{"compound": "ScHfNi4", "space_group": "F-43m", "method": "r²SCAN", "Drude plasma energy ħΩ_p [eV]": 3.52, "RMS Fermi velocity [×10⁵ m/s]": 3.05, "λ × ρ0 [×10⁻¹⁶ Ω m²]": 13.2}
{"compound": "tetragonal Cu₂MgAlTe₄", "space_group": "I-42m", "method": "r²SCAN+rVV10", "Drude plasma energy ħΩ_p [eV]": 2.67, "RMS Fermi velocity [×10⁵ m/s]": 3.44, "λ × ρ0 [×10⁻¹⁶ Ω m²]": 26.9, "minimum plasma frequency [eV]": 2.39, "largest principal value of ωp [eV]": 2.80, "ρλ product along the best axis [×10⁻¹⁶ Ω m²]": 25.0}
{"compound": "orthorhombic Sc₂Pt₂CuZn", "space_group": "Ibam", "method": "r²SCAN", "Drude plasma energy ħΩ_p [eV]": 4.17, "RMS Fermi velocity [×10⁵ m/s]": 4.77, "λ × ρ0 [×10⁻¹⁶ Ω m²]": 14.3, "minimum plasma frequency [eV]": 3.55, "largest principal value of ωp [eV]": 4.54, "ρλ product along the best axis [×10⁻¹⁶ Ω m²]": 12.3}
{"compound": "BaSrAg2O4", "space_group": "I4/mmm", "method": "r²SCAN", "Drude plasma energy ħΩ_p [eV]": 4.28, "RMS Fermi velocity [×10⁵ m/s]": 8.69, "λ × ρ0 [×10⁻¹⁶ Ω m²]": 23.8, "minimum plasma frequency [eV]": 0.55, "largest principal value of ωp [eV]": 5.22, "ρλ product along the best axis [×10⁻¹⁶ Ω m²]": 15.9}
{"compound": "orthorhombic Y₂Au₄Zn₅", "space_group": "Fmmm", "method": "r²SCAN", "Drude plasma energy ħΩ_p [eV]": 2.79, "RMS Fermi velocity [×10⁵ m/s]": 4.58, "λ × ρ0 [×10⁻¹⁶ Ω m²]": 31.9, "minimum plasma frequency [eV]": 2.28, "largest principal value of ωp [eV]": 3.06, "ρλ product along the best axis [×10⁻¹⁶ Ω m²]": 25.9}
{"compound": "tetragonal Pd₅AlSe", "space_group": "P4/mmm", "method": "r²SCAN", "Drude plasma energy ħΩ_p [eV]": 3.25, "RMS Fermi velocity [×10⁵ m/s]": 3.36, "λ × ρ0 [×10⁻¹⁶ Ω m²]": 17.9, "minimum plasma frequency [eV]": 3.22, "largest principal value of ωp [eV]": 3.31, "ρλ product along the best axis [×10⁻¹⁶ Ω m²]": 17.6}
{"compound": "orthorhombic Hf₆TaIn₅", "space_group": "Cmmm", "method": "r²SCAN", "Drude plasma energy ħΩ_p [eV]": 2.54, "RMS Fermi velocity [×10⁵ m/s]": 3.04, "λ × ρ0 [×10⁻¹⁶ Ω m²]": 24.8, "minimum plasma frequency [eV]": 2.37, "largest principal value of ωp [eV]": 2.72, "ρλ product along the best axis [×10⁻¹⁶ Ω m²]": 21.9}
{"compound": "Ba2Pd2Zn", "space_group": "Immm", "method": "r²SCAN", "Drude plasma energy ħΩ_p [eV]": 3.76, "RMS Fermi velocity [×10⁵ m/s]": 4.53, "λ × ρ0 [×10⁻¹⁶ Ω m²]": 17.2, "minimum plasma frequency [eV]": 3.01, "largest principal value of ωp [eV]": 4.57, "ρλ product along the best axis [×10⁻¹⁶ Ω m²]": 12.9}
{"compound": "monoclinic Fe₂Rh₆Ir", "space_group": "C2/m", "method": "r²SCAN", "Drude plasma energy ħΩ_p [eV]": 4.12, "RMS Fermi velocity [×10⁵ m/s]": 2.87, "λ × ρ0 [×10⁻¹⁶ Ω m²]": 9.29, "minimum plasma frequency [eV]": 2.53, "largest principal value of ωp [eV]": 5.73, "ρλ product along the best axis [×10⁻¹⁶ Ω m²]": 5.21}
{"compound": "orthorhombic AgIn", "space_group": "Pmmn", "method": "r²SCAN", "Drude plasma energy ħΩ_p [eV]": 7.13, "RMS Fermi velocity [×10⁵ m/s]": 11.9, "λ × ρ0 [×10⁻¹⁶ Ω m²]": 12.1, "minimum plasma frequency [eV]": 6.32, "largest principal value of ωp [eV]": 7.63, "ρλ product along the best axis [×10⁻¹⁶ Ω m²]": 10.7}
{"compound": "rhombohedral SrSn₂P₂", "space_group": "R-3m", "method": "r²SCAN+rVV10", "Drude plasma energy ħΩ_p [eV]": 0.36, "RMS Fermi velocity [×10⁵ m/s]": 2.34, "λ × ρ0 [×10⁻¹⁶ Ω m²]": 969, "minimum plasma frequency [eV]": 0.29, "largest principal value of ωp [eV]": 0.39, "ρλ product along the best axis [×10⁻¹⁶ Ω m²]": 862}
{"compound": "rhombohedral SbAs₃", "space_group": "R-3m", "method": "r²SCAN+rVV10", "Drude plasma energy ħΩ_p [eV]": 2.22, "RMS Fermi velocity [×10⁵ m/s]": 6.24, "λ × ρ0 [×10⁻¹⁶ Ω m²]": 66.0, "minimum plasma frequency [eV]": 2.20, "largest principal value of ωp [eV]": 2.26, "ρλ product along the best axis [×10⁻¹⁶ Ω m²]": 61.2}